Calculated properties

G0W0@ωB97X-D3(BJ)//ωB97X-D3(BJ) predicts that gaseous furan (remark: not checked against measurements) has an ionisation energy of occupied level 11, counted from the highest, degenerate levels grouped of 23.9 eV, an ionisation energy of occupied level 12, counted from the highest, degenerate levels grouped of 25.2 eV and an ionisation energy of occupied level 13, counted from the highest, degenerate levels grouped of 33.8 eV.
G0W0@ωB97X-D3(BJ)//ωB97X-D3(BJ) predicts that gaseous GeH3(iPr) (name: isopropylgermane) (remark: not checked against measurements) has an ionisation energy of occupied level 11, counted from the highest, degenerate levels grouped of 22.5 eV and an ionisation energy of occupied level 12, counted from the highest, degenerate levels grouped of 24.9 eV.
G0W0@ωB97X-D3(BJ)//ωB97X-D3(BJ) predicts that gaseous (SiH2O)3 (name: cyclotrisiloxane) (remark: not checked against measurements) has an ionisation energy of occupied level 11, counted from the highest, degenerate levels grouped of 30.9 eV and an ionisation energy of occupied level 12, counted from the highest, degenerate levels grouped of 32.0 eV.
G0W0@ωB97X-D3(BJ)//ωB97X-D3(BJ) gives gaseous GeCl3(SMe) (name: trichloro(methanethiolato)germane) (remark: not checked against measurements) an ionisation energy of occupied level 11, counted from the highest, degenerate levels grouped of 21.4 eV, an ionisation energy of occupied level 12, counted from the highest, degenerate levels grouped of 24.9 eV, an ionisation energy of occupied level 13, counted from the highest, degenerate levels grouped of 25.2 eV and an ionisation energy of occupied level 14, counted from the highest, degenerate levels grouped of 26.4 eV.